Calculations on BaSr2Mg6N6 [P-31m] with HSEsol (remark: doubtful: it includes the strain energy of another functional's geometry) yield an energy of mixing from SrMg2N2 and BaMg2N2 in the P-3m1 structure of 10.87 meV/atom.